Within r2SCAN with semicore states, an O atom (bonded to 2 In, 1 Ga and 1 Zn at 1.85 to 2.32 Å) in underdense amorphous InGaZnO4 of density 5.53 g/cm³ (quenched sample no. 5, free of defects) (remark: such values missed their lab check; a learned potential made the glass; the sign means little, as η is near 1) is found to have a quadrupole coupling C_Q of ¹⁷O of 2.34 MHz.